First-principles data

Task: estimate the PBE+U result for NaVSeO4 (space group P-3m1).
Answer: enthalpy of formation -1.53 eV per atom

Q: What does PBEsol give for Ti4Pt3NiGe4 (titanium platinum nickel germanide) (space group R3m)?
A: The enthalpy of formation is -0.84 eV per atom.

Task: estimate the BLYP result for FeBi2SnO6 (iron bismuth tin oxide) (space group Cm) (remark: not the ground state; doubtful: it includes the strain energy of another functional's geometry).
Answer: enthalpy of formation -1.24 eV per atom

Q: What does optB88-vdW give for TaMoN2 (tantalum molybdenum nitride) (space group P6_3/mmc)?
A: The enthalpy of formation is -0.84 eV per atom.